a search for hops corrected in HSE06 (with a learned potential, which alone relaxed some or all structures) run on SrW2O6 (space group C2/m) finished: hydrogen interstitial migration energy along the most favorable pathway (HSE06) = 0.86 eV
r2SCAN meta-GGA run on Co3Th3Sb4 (space group I-43d) finished: density = 10.09 g/cm3, ΔE vs. competing phases = 67 meV atom⁻¹, atomisation energy per atom = 4.93 eV/atom, DOS at EF = 0.85 per eV per atom